First-principles data

| formula | space group | system | method | remark | result |
|---|---|---|---|---|---|
| a free-standing (111) film of 5 cation layers cut from cubic P-43m ZrO2 | - | with 2 H2O taken up on each face per 45 Å² cell | LDA on r2SCAN+rVV10 geometries | not checked against measurements; the film left that phase as it relaxed, and what it became depends on the search | surface excess energy per unit area relative to the parent crystal and gaseous H₂O at 0 K, averaged over both sides 0.254 J m-2; energy measured from the monoclinic (P21/c) bulk and a reservoir of free H₂O at 0 K 136.5 meV per cation |
| SiO₂ | P3₁21, trigonal | α-quartz, under hydrostatic tension | r2SCAN | the structure may change to another form before the highest stress | hydrostatic tensile stress at a mean linear strain of 4% 5.03 GPa; hydrostatic tensile stress at a mean linear strain of 4.2% 5.97 GPa; hydrostatic tensile stress at a mean linear strain of 4.5% 6.90 GPa; hydrostatic tensile stress at a mean linear strain of 5% 8.70 GPa; hydrostatic tensile stress at a mean linear strain of 6% 12.0 GPa; hydrostatic tensile stress at a mean linear strain of 8% 17.7 GPa |
| a free-standing (100) film of 6 cation layers cut from polar orthorhombic (Pca21) HfO2 | - | polar axis c, with 1 × (O replaced by 2 F) on each face per 25 Å² cell | r2SCAN+rVV10 | not checked against measurements | mean cation–F bond length for 2-coordinate F at the surface 2.11 Å; mean Bader charge qB of μ_2-F at the surface -0.75 e; mean cation–O bond length for 2-coordinate O at the surface 1.95 Å; mean Bader charge qB of μ_2-O at the surface -1.17 e; mean cation–O bond length for 3-coordinate O at the surface 2.12 Å; mean Bader charge qB of μ_3-O at the surface -1.34 e |
| a-InGaZnO₄ (low density, 4.75 g/cc) | - | O atom (bonded to 4 Zn at 1.94 to 2.05 Å), defect-free, melt-quenched sample 4 | r2SCAN | such values missed their lab check; a learned potential made the glass | nuclear quadrupole coupling constant C_Q of ¹⁷O -2.43 MHz; quadrupolar asymmetry 0.15 |
| sinoite (Si₂N₂O) | - | P-H pair (P_Si–Hᵢ), charge -1, spin 1/2, about C1 symmetry, nucleus: Si with 1 O at 1.64 Å and 3 N at 1.70 to 1.72 Å, 2.73 Å from the atom with the most spin | HSE06 | this charge is never the stable one; the isotropic part lacks core polarization | eigenvalue of A(²⁹Si) closest to zero -18.5 MHz; ²⁹Si hyperfine parameter A2 (principal values ordered by magnitude) -18.9 MHz; largest-magnitude principal value of the ²⁹Si hyperfine tensor -24.0 MHz |
| non-crystalline Ga-Zn oxide of metal composition Ga:Zn = 2:1 | - | Ga atom (bonded to 5 O; 3.71 Å from the defect) at interstitial H (charge -1; as H on metal; nearest metals Ga at 1.6 Å, Zn at 1.8 Å, Ga at 2.9 Å, Ga at 3.2 Å and Zn at 3.2 Å) | r2SCAN | such values missed their lab check; a learned potential made the glass; usually not the lowest form at this charge; includes a lasting rearrangement of the glass | ⁷¹Ga C_Q -13.5 MHz; quadrupolar asymmetry 0.64 |
| superlattice of alternating (111) layers of perovskite SrTiO₃ and BaTiO₃ | - | 1/3 cation-layer stacking, stress-free, R3m symmetry, apc ≤ bpc ≤ cpc | PBEsol on r2SCAN+rVV10 geometries | not checked against measurements | average Born effective charge of Sr along the a axis 2.61 e; bb component of the Born effective charge tensor averaged over Sr sites 2.61 e; ⟨Z*cc⟩ of Sr 2.61 e; average Born effective charge of Ba along the a axis 2.78 e; bb component of the Born effective charge tensor averaged over Ba sites 2.78 e; ⟨Z*cc⟩ of Ba 2.78 e |
| antipolar orthorhombic (Pbca) ZrO₂ with Si on 3.12% of cation sites and uncompensated O vacancies on 1.56% of O sites | - | fully relaxed, single Zr₃₁SiO₆₃ SQS | HSE06 on r2SCAN+rVV10 geometries | not checked against measurements | highest occupied level relative to that of the polar Pca2_1 phase, aligned at the anions -1.13 eV; ΔEC relative to the polar Pca21 phase (aligned at the anions) -0.25 eV |
| otherwise H-covered Si(110) | - | band of the symmetric Si-H stretch of SiH3 bonded to Si (one mode per cell) at the reacting site before the step SiH3* → SiH* + H2(g) (at two bonded surface atoms (Si-SiH3 and Si-H)), 1.3 nm² cell | rev-vdW-DF2 | - | d_avg of the bonds involved in the stretching mode 1.499 Å |
| Mo(CO)₆/β-Si₃N₄(0001) with 6.0 OH and 6.0 NH per nm² | - | undissociated, 0.67 molecules/nm² | r2SCAN+rVV10 | the surface is metastable, as it has a lower form | E_def,surf 0.02 eV; adsorbate distortion energy 0.01 eV; ΔE_int of the deformed adsorbate and slab -0.68 eV; nonlocal correlation contribution to the adsorption energy (dispersion) -0.38 eV |
| clean (110) surface of tungsten | - | reaction MoF6 → MoF5* + F* at a full inhibitor layer of aniline (bound by aniline → C6H6N* + ½ H2; 2.0 per nm²), supercell area 1.48 nm², p_gas = 10 Pa | transition-state theory on r2SCAN+rVV10 | not checked against measurements; an unconfirmed saddle; with estimated vibrations | activation energy for reaction out of the adsorbed state from the Arrhenius equation at 400 °C 0.32 eV; base-10 logarithm of the Arrhenius A factor for reaction from the adsorbed precursor state in s⁻¹ at 400 °C 13.2; lg(k/s⁻¹) for the reaction starting from the adsorbed state, 400 °C 10.8; log10 of the reactive sticking probability at 400 °C 0.0 |
| alpha-GeTe | R3m, rhombohedral | O interstitial (Oᵢ) | DD-RSH-CAM | - | closest oxygen–germanium distance, charge state -2 1.93 Å |
| amorphous In2O3 | - | O atom (neighbours In at 2.08 Å (which has 5 O), In at 2.13 Å (5 O), In at 2.38 Å (6 O), In at 2.64 Å (6 O); 3.89 Å from the defect) at an O vacancy (charge 0; the missing O was bonded to 4 In; nearest metals In at 1.8 Å, In at 2.2 Å, In at 2.9 Å, In at 3.0 Å and In at 3.1 Å) | LAK on r2SCAN geometries | such values missed their lab check; a learned potential made the glass; it may ionize in a larger cell; includes a lasting rearrangement of the glass; the sign means little, as η is near 1 | nuclear quadrupole coupling constant C_Q of ¹⁷O -3.95 MHz; quadrupolar asymmetry 0.90 |
| an O vacancy with added N near the interface of amorphous HfO2 on amorphous InGaZn4O7 | - | 1.0 Å into the amorphous HfO2 from interface 1 | HSE06 | one site in one model | total spin magnetic moment (q = +1) 0.00 μB; nearest-neighbour distance of the N atom (N–O), q = +1 1.487 Å; net atomic charge on the N atom from IAO population analysis, charge state +1 -0.73 e |
| dissociation of adsorbed NHNH into adsorbed NHN and H on Ir(111) | - | - | RPBE//rev-vdW-DF2 | not checked against measurements | ΔE of reaction with adsorbates at infinite separation -0.11 eV |
| pseudomorphic W on Pt(111) | - | - | r2SCAN+rVV10 | - | min(ε1, ε2) of the film vs its own bcc (110), tensile positive -12.2 %; ε1 relative to its own bcc (110) (principal misfit strains ε1 ≥ ε2, tension positive) 7.5 %; lattice mismatch strain of the film against fcc (111) at the same volume per atom (positive if the film is stretched) -1.4 % |